Calculated properties

Cu(111) + 18.2 F/nm² (adsorbed on the bare surface), reaction F(g) → F(surface), 0.66 nm² surface cell / r²SCAN+rVV10 (remark: this method missed its lab check; a rebuilt layer, which a real surface needn't reach) / ΔEr averaged over coverage from 0 to this value: -3.75 eV